First-principles data

1. monoclinic AuInSn [Cm]: r²SCAN lattice parameter a 8.120 Å, unit-cell parameter b 4.688 Å, lattice parameter c 15.63 Å
2. monoclinic AsMoP [C2/m]: HSE12 electronic density of states near the Fermi level (within about 0.2 eV) 0.114 states/eV per atom
3. tetragonal beryllium dihydride (BeH2) [I-42d], (110)-oriented surface, 13.9 Å film: PBEsol+D3 EA 4.0 eV
4. tetragonal Ag9Cu (101) [P4/m], 13.5 Å film: PBEsol surface energy σ 1.3 J/m^2
5. tetragonal GeNi4Sb3Y2 [P-4m2], Bi_{Sb} center (4-fold site), 1 in 12: PBEsol electronic density of states near the Fermi level (within about 0.4 eV) 0.485 states/eV per atom
6. FeIr2 [P21/m]: PBEsol+DMFT largest local d moment surviving at long times in the paramagnet 1.108 μ_B, max. d-shell μ_inst 2.128 μ_B
7. Al2AsSb [P3m1], (11-20) surface, 10.4 Å film: r²SCAN EA 3.8 eV
8. tetragonal AuInTe2 (001) [I-42m], 6.9 Å film: optPBE-vdW calculated direct gap Eg,dir 1.637 eV
9. monoclinic aluminum orthoniobate [C2/m], Ta_{Al} center, 1 in 6: HSE06 (remark: doubtful) substitution energy E_sub 2.4 eV
10. tetragonal magnesium indium selenide (MgIn2Se4) [I-42m], (101)-oriented surface, 10.3 Å film: r2SCAN+SOC EA 4.6 eV
11. Ca3Zn4 [Immm], (010) surface, 11.1 Å film: r²SCAN calculated band gap 0.0 eV
12. orthorhombic ordered Cd0.5Zn0.5S [Pmc21]: GW (G₀W₀@PBEsol) calculated direct gap Eg,dir 2.449 eV
13. orthorhombic CS3Sc4 [Cmmm]: LDA electronic density of states near the Fermi level (within about 0.4 eV) 0.338 states/eV per atom
14. ZrTaC2 [R-3m], neutral B interstitial, 32-atom cell, from the pure elements: HSE06 (remark: doubtful: it includes the strain energy of another functional's geometry) E_form 3.1 eV
15. trigonal ordered GaSi0.5Ge0.5O3 [P31m]: PBEsol effective mass of electrons 0.31 m₀
16. pyrochlore bismuth platinate, Ga_{Pt} center, 1 in 8: r²SCAN substitution energy E_sub -3.1 eV